According to HSE06, with the vacuum from r2SCAN+rVV10, the TlYCl$_{6}$(100) surface (P2$_{1}$/c, no. 14) has an ionisation energy by HSE06 of 8.84 eV and an electron affinity by HSE06 at the most stable face of 6.24 eV.

According to HSE06, CaCdO2 (P4/mmm) has a formation energy of -2.03 eV/atom.

At the LDA level, a neutral Tb monovacancy (V_Tb) in La2TbAu2As4 (#12) (remark: 4f moments left out) shows a change of the net moment by a vacancy of 0.00 μB.

According to r²SCAN, a (-211) slab of YBiSc2(BO3)4 (P-1) has a surface energy of 0.78 J/m2.